DFT results

Q: What does PET-OMAD-S (machine-learned potential) give for intermetallic Ir3Sn4 (space group #12)?
A: The volume is 20 Å³ per atom.

Task: estimate the SevenNet-0 (machine-learned potential) result for As2Bi3Ga3In2 (space group #44) (-1.5% equibiaxial strain in (001)).
Answer: volume 31 Å³ per atom